DFT results

Compound, Symmetry, Theory, Result
Zr2PTe2, R-3m, r2SCAN+rVV10, bare Drude plasma energy 3.62 eV; lowest principal unscreened plasma frequency 1.93 eV; lowest plasmon excitation energy 18.03 eV; percentage of solar radiation absorbed by an opaque slab 57 %; VLT (10 nm film) 30 %; hyperbolic window width 0.21 eV
hexagonal Sc2AsP, P6_3/mmc, r2SCAN, bare Drude plasma energy 2.36 eV; lowest principal unscreened plasma frequency 2.08 eV; lowest plasmon excitation energy 17.42 eV; percentage of solar radiation absorbed by an opaque slab 59 %; VLT (10 nm film) 33 %; hyperbolic window width 0.00 eV
rhombohedral Ca4PdAu2, R-3m, r2SCAN, bare Drude plasma energy 3.50 eV; lowest plasmon excitation energy 4.02 eV; width of the transparent window on the high-energy side of the plasmon 0.00 eV; localized surface plasmon resonance quality factor −ε_1/ε_2 at 633 nm 0.64; percentage of solar radiation absorbed by an opaque slab 34 %; VLT (10 nm film) 44 %
hexagonal AuZn3, P6_3/mmc, r2SCAN, bare Drude plasma energy 8.62 eV; lowest plasmon excitation energy 12.59 eV; localized surface plasmon resonance quality factor −ε_1/ε_2 at 633 nm 0.19; percentage of solar radiation absorbed by an opaque slab 23 %; VLT (10 nm film) 12 %; hyperbolic window width 0.00 eV
tetragonal FePt2Be, P4/mmm, r2SCAN, bare Drude plasma energy 6.82 eV; lowest principal unscreened plasma frequency 6.61 eV; lowest plasmon excitation energy 18.52 eV; localized surface plasmon resonance quality factor −ε_1/ε_2 at 633 nm 0.02; percentage of solar radiation absorbed by an opaque slab 38 %; VLT (10 nm film) 21 %
MgRhPtGa, F-43m, r2SCAN, "bare Drude plasma energy 5.35 eV; lowest plasmon excitation energy 18.35 eV; localized surface plasmon resonance quality factor −ε_1/ε_2 at 633 nm 0.15; percentage of solar radiation absorbed by an opaque slab 43 %; VLT (10 nm film) 34 %; mean ε2 over 800–2500 nm (interband only, no Drude term) 24"
tetragonal LaNiBC, P4/nmm, r2SCAN, bare Drude plasma energy 2.54 eV; lowest principal unscreened plasma frequency 1.78 eV; lowest plasmon excitation energy 12.32 eV; percentage of solar radiation absorbed by an opaque slab 53 %; VLT (10 nm film) 31 %; hyperbolic window width 0.00 eV
orthorhombic LaY2Mg3Ir2Pd, Amm2, r2SCAN, bare Drude plasma energy 2.98 eV; lowest principal unscreened plasma frequency 2.57 eV; lowest plasmon excitation energy 12.14 eV; localized surface plasmon resonance quality factor −ε_1/ε_2 at 633 nm 0.19; percentage of solar radiation absorbed by an opaque slab 39 %; VLT (10 nm film) 25 %